DFT results

- tetragonal zinc tin antimonide (I-42d), (110) facet: RPBE (remark: relaxed again to a volume 9% larger than its try's) ΔE_H (RPBE) 0.15 eV